Calculated properties

Calculations on 3R-MoTe2 (R3m) with r2SCAN+rVV10 yield a magnetic moment per atom of 0.00 μB/atom.

With r²SCAN, we obtain for rock-salt LaAs (Fm-3m, cubic) a magnetic moment per atom of 0.00 μB/atom.

Calculations on magnesite (MgCO3) with HSE06 yield a magnetic moment per atom of 0.00 μB/atom.

Calculations on Zr3Cu2Tl2 (I4/mmm, tetragonal) with r²SCAN yield a magnetic moment per atom of 0.00 μB/atom.

Calculations on CuMg2V2O8 (P21/c, monoclinic) with r²SCAN (remark: the magnetic order is undecided) yield a magnetic moment per atom of 0.08 μB/atom.

With r²SCAN, we obtain for Sc3Ir4Al (Pmmm, orthorhombic) a magnetic moment per atom of 0.00 μB/atom.

With HSE06, we obtain for SrTiN2 (P4/nmm, tetragonal) a magnetic moment per atom of 0.00 μB/atom.

Calculations on scheelite ZrGeO4 with PBE0 yield a magnetic moment per atom of 0.00 μB/atom.